Computed values

| formula | symmetry | system | method | remark | result | expt. |
|---|---|---|---|---|---|---|
| Ba2HfSe2S2 | I4/mmm | K on Ba's site | DFT-HSE06 | further charges may be stable | (0/-1) CTL above the VBM 0.03 eV; (0/-1) CTL below the CBM 1.37 eV | - |
| Mo3Se4S2 | P3m1 | S vacancy, site 1b at 1/3 2/3 0.27, in the growth that favours it most | r²SCAN+rVV10 with HSE06 band edges | - | formation energy (charge 0, Fermi level at VBM) 1.92 eV; formation energy (charge -1, Fermi level at VBM) 2.63 eV; formation energy (charge -2, Fermi level at VBM) 4.11 eV | - |
| Pb2ZrTiO6 | R3m | interstitial Ni, in the growth that favours it most | r²SCAN with HSE06 band edges | further charges may be stable | formation energy with the Fermi level at midgap 0.99 eV | - |
| O<sub>8</sub>SrTe<sub>3</sub>(100) | P4<sub>2</sub>/m, No. 84 | a half layer of O termination above O and 2 O, from the bulk band edges | DFT-HSE06 | - | CBM depth below vacuum 4.4 eV | - |
| wolframite-type O<sub>4</sub>ScTa | P2/c, No. 13 | tantalum-site titanium | r²SCAN with HSE06 band edges | further charges may be stable | unpaired electron number in the q = +3 state 0.00; unpaired electron number in the q = +1 state 0.00; unpaired electron number in the q = 0 state 1; unpaired electron number in the q = -1 state 0.00; unpaired electron number in the q = -2 state 1 | - |
| CaGa<sub>2</sub>S<sub>4</sub>(011) | Fddd, No. 70 | S termination above 3 S, from the bulk band edges | DFT-r2SCAN | - | IP 7.2 eV | - |
| Li<sub>4</sub>P<sub>2</sub>Sr | R-3m, No. 166 | - | r²SCAN with HSE06 band edges | - | Fermi-level limit for hole doping measured upward from the top of the valence band -0.29 eV; n-type pinning energy below the conduction band minimum -0.65 eV | - |
| BaMgTe<sub>2</sub> | Pnma, No. 62 | magnesium-site lithium | r²SCAN+rVV10 with HSE06 band edges | further charges may be stable | ZPL (e⁻ capture at q = 0) 1.53 eV | - |
| BiNiO3 | P-1 | - | r²SCAN+U | - | E<sub>f</sub> -1.2 eV atom⁻¹ | - |
| ErMg<sub>2</sub> Laves phase(0001) | - | 3 Mg termination above Er | DFT-r2SCAN | - | work function Φ 3.9 eV | - |
| LN-type O<sub>3</sub>TiZn | - | zinc-site aluminum | r²SCAN with HSE06 band edges | further charges may be stable | 0–0 transition energy for hole capture starting from charge state 0 3.81 eV; reorganisation energy λ for hole capture by a centre of charge 0 0.73 eV; average vibrational quantum for hole capture by a center of charge 0 79 meV; lower-bound estimate of the Huang–Rhys parameter S for hole trapping in charge state 0 9.3; classical hole capture barrier from the configuration coordinate diagram (initial charge 0) 3.21 eV; luminescence peak if a centre of charge 0 captures a hole radiatively 3.07 eV | - |
| EuNi2P4 | Fddd | (111) surface, ending in Eu over 2 P | DFT-r2SCAN | - | shift of the outer Eu atoms toward the vacuum, relative to the slab midplane -0.28 angstrom | - |
| As<sub>4</sub>CdGeIn<sub>2</sub> | I-42m, No. 121 | indium monovacancy, defect formation energy minimized over growth conditions | r²SCAN+rVV10 with HSE06 band edges | further charges may be stable | formation energy (charge +1, Fermi level at VBM) 1.85 eV; formation energy (charge 0, Fermi level at VBM) 2.31 eV; formation energy (charge -3, Fermi level at VBM) 3.72 eV | - |
| BaAs2O6 | C2/c | As vacancy, site 4e at 0 0.69 0.25, in the growth that favours it most | r²SCAN with HSE06 band edges | - | formation energy with the Fermi level at midgap 5.17 eV | - |
| La<sub>3</sub>NOS<sub>2</sub> | C2/m, No. 12 | lanthanum-site magnesium, Wyckoff position 4i (0.2, 0, 0.67), at the chemical potential limit that most favours the defect | r²SCAN with HSE06 band edges | - | formation energy (charge 0, Fermi level at VBM) 2.80 eV; formation energy (charge -1, Fermi level at VBM) 3.61 eV | - |
| Au2MnAl | Fm-3m | (100) surface, ending in half a plane of MnAl over 2 Au | DFT-r2SCAN | - | surface energy per unit area 1.2 J m⁻² | - |
| AlO<sub>6</sub>ScTe | P-31c, No. 163 | aluminum-on-tellurium antisite | DFT-HSE06 | further charges may be stable | (0/-2) CTL above the VBM 1.72 eV; (0/-2) CTL below the CBM 3.57 eV; (-2/-3) CTL above the VBM 2.14 eV; (-2/-3) CTL below the CBM 3.16 eV | - |
| defect chalcopyrite Ga<sub>2</sub>Se<sub>4</sub>Zn | I-4, No. 82 | - | DFT-r2SCAN | - | calculated minimum direct band gap 2.04 eV | band gap 2.2 eV (defect chalcopyrite, 298 K, approximate) |
| YMgAlSe4 | Imma | Ca on Y's site, in the growth that favours it most | r²SCAN+rVV10 with HSE06 band edges | further charges may be stable | formation energy (charge 0, Fermi level at VBM) 1.25 eV; formation energy (charge -1, Fermi level at VBM) 1.62 eV | - |
| AsCs<sub>3</sub>S<sub>4</sub> | Pnma, No. 62 | arsenic monovacancy | DFT-HSE06 | - | (+3/+2) CTL above the VBM 0.03 eV; (+3/+2) CTL below the CBM 3.44 eV; (+2/+1) CTL above the VBM 0.05 eV; (+2/+1) CTL below the CBM 3.42 eV; (+1/-1) CTL above the VBM 2.48 eV; (+1/-1) CTL below the CBM 0.99 eV | - |
| O1-NiO<sub>2</sub> | - | - | r²SCAN+U+rVV10 | - | energy above the convex hull 156 meV atom⁻¹; theoretical density 5.21 g cm⁻³ | - |
| β-Ga<sub>2</sub>O<sub>3</sub> | - | gallium monovacancy | DFT-r2SCAN | the host may rearrange around v_Ga(-2); v_Ga can rearrange into a lower defect | (-1/-2) CTL above the VBM 1.30 eV; (-2/-3) CTL above the VBM 1.25 eV | - |
| CsCl-type TbZn(110) | - | TbZn termination above TbZn | DFT-r2SCAN | - | work function Φ 3.5 eV | - |
| CaNiSi2 | Cmcm | (110) surface, ending in Ca over Si | DFT-r2SCAN | - | mean of the two principal surface stresses (tension positive) 1.1 N/m | - |